{"compound": "anatase O2Ti", "system": "N(O) defect, total magnetic moment 0 μB for q = +7 and 1 μB for q = +6", "method": "DD-r2SCAN", "remark": "it has rearranged away from the named sites; the same atoms are lower as another defect; one charge is never the lowest (negative U); an unsure charge correction; such values missed their lab check", "E_rel (q = +7, from the q = +6 geometry) [eV]": 1.92, "E_rel (q = +6, from the q = +7 geometry) [eV]": 1.73}
{"compound": "indium zinc oxide (amorphous, 5 In per 1 Zn)", "system": "O atom (neighbours In at 2.08 Å (which has 5 O), In at 2.09 Å (5 O), Zn at 2.18 Å (5 O), In at 2.38 Å (5 O); 1.88 Å from the defect) at an O vacancy (charge +2; the missing O was bonded to 2 In and 1 Zn; nearest metals Zn at 2.3 Å, In at 2.3 Å, In at 2.5 Å, Zn at 3.0 Å and Zn at 3.1 Å), 1 eV broadening applied, energy calibrant: measured ZnO peak", "method": "r2SCAN with half a core hole", "remark": "such values missed their lab check; a learned potential made the glass", "rising-edge energy at 0.25 Mb in the O K-edge absorption spectrum [eV]": 531.33, "normalized first moment of the O K-edge XAS spectrum over 528–548 eV [eV]": 538.41, "X-ray absorption peak energy Ep (O K edge, 1st of 3 peaks) [eV]": 534.0, "hν at the 2nd of 3 O K-edge absorption maxima [eV]": 538.1, "O K-edge XANES peak position (peak 3 of 3) [eV]": 543.4}
{"compound": "otherwise H-covered Si(110)", "system": "band of the Si-H stretch of SiH2 bonded to Ge and Si (2 modes per cell) at the reacting site after the step Si2H6(g) → Si2H5* + H* (at two bonded surface atoms (bare Si and bare Ge)), 1.3 nm² cell", "method": "r2SCAN+rVV10", "remark": "not checked against measurements; the product may have lower forms", "out-of-plane IR intensity per cell [km/mol]": 12}
{"compound": "solid Mn2(C8H6)(CO)6 (C8H6 has SMILES C1=CC2=CC=CC2=C1)", "system": "crystalline molecular solid, P-1 symmetry, primitive-cell Z = 1", "method": "rev-vdW-DF2", "remark": "this method missed its lab check on differences between like compounds; melting and decomposition are ignored; this method overstates metal-organics' vapor pressures, on average over tenfold; this functional's sublimation energies depend on the pseudopotentials", "log10 of the vapor pressure in Pa at 25 °C": -3.2, "log10 of the vapor pressure in Pa at 75 °C": -0.2, "log10 of the vapor pressure in Pa at 125 °C": 2.0, "log10 of the vapor pressure in Pa at 175 °C": 3.8, "sublimation temperature at 1 Torr vapor pressure [K]": 400}
{"compound": "VCl3(NCO) → VCl2(NCO) + Cl (gas phase)", "method": "CCSD(T)//ωB97X-D3(BJ)", "remark": "not checked against measurements; some of this molecule's thresholds have a large triples correction", "0 K bond dissociation energy [eV]": 3.28}
{"compound": "GaN(0001) with three F for every four top Ga atoms, after adsorption of 3.8 HF per nm²", "system": "simulation cell with a 1.05 nm² cross-section parallel to the surface", "method": "r2SCAN+rVV10", "remark": "a rebuilt layer, which a real surface needn't reach; from a provisional projection; the polar slab has an unscreened field", "H-N ICOHP (avg.), added H attached to 1 N [eV]": -8.88, "mean ICOBI per H–N bond, added H with 1 N neighbours": 0.82}
{"compound": "amorphous indium gallium zinc oxide with an atomic ratio of In:Ga:Zn = 1:4:1", "system": "Ga atom (bonded to 4 O; 3.79 Å from the defect) at an O vacancy (charge +2; the missing O was bonded to 3 Ga; nearest metals Ga at 2.4 Å, Ga at 2.8 Å, Ga at 2.9 Å, Ga at 3.2 Å and Ga at 3.3 Å)", "method": "r2SCAN meta-GGA", "remark": "such values missed their lab check; a learned potential made the glass; includes a lasting rearrangement of the glass", "⁷¹Ga quadrupole coupling C_Q (eQV_zz/h) [MHz]": 14.3, "EFG asymmetry parameter η": 0.71}
{"compound": "reaction Al(C2H5)(MeCp)* → Al(C2H5)* + (MeCp)* on Al-terminated D023-ZrAl3(110)", "method": "rev-vdW-DF2", "remark": "this method puts whole depositions too far uphill", "ΔrE for separately adsorbed species [eV]": -0.24}
{"compound": "bixbyite In2O3", "space_group": "Ia-3", "system": "nearest-neighbor Sn(In)–Mg(In) pair, q = 0, sites: In (6 O at 2.13–2.23 Å) and In (6 O at 2.18 Å)", "method": "r2SCAN meta-GGA", "mean Bader charge on 3 O atoms at 3.6 Å from the defect centre [e]": -1.31, "Bader charge of one In atom 3.9 Å from the defect center [e]": 1.93, "Bader charge of one In atom 4.5 Å from the defect center [e]": 1.92}
{"compound": "elementary step *OH → *H + *O on the Al-terminated (10-11) surface of Ni2Al3", "method": "RPBE//rev-vdW-DF2", "activation energy from the adsorbed reactant [eV]": 1.00}
{"compound": "N2 adsorbate on the Mo(110) slab with a pre-existing adlayer of 2.3 Cp rings/nm²", "system": "1.75 nm² of surface per periodic cell", "method": "optB88-vdW//rev-vdW-DF2", "remark": "the same calculation in rev-vdW-DF2 missed its lab check on clean surfaces; the clean surface's cell may differ in width", "change in adsorption energy relative to the clean surface (positive = weaker binding) [eV]": -0.02}
{"compound": "pristine Ta(110)", "system": "surface Ta atom (bonded to 10 Ta, and to Cl and Al of the adsorbate; 0.1 Å above the adsorbate-free surface's top heavy atom; one of 2 alike) beside the adsorbed product of the step AlCl3 → AlCl2* + Cl*, areal coverage of 0.81 per square nanometer", "method": "r2SCAN ΔSCF on r2SCAN+rVV10 geometries", "remark": "its lab check passed, but had no case like this; the product may have lower forms", "Ta 4f7/2 BE (vs. EF, one-point calibration to experiment) [eV]": 22.08, "XPS chemical shift of Ta 4f7/2 from the substrate component [eV]": 0.51, "Ta 4f7/2 CLS in the initial-state approximation, relative to the substrate peak [eV]": 0.60, "final-state term of ΔEB(Ta 4f7/2) relative to the substrate peak [eV]": -0.09}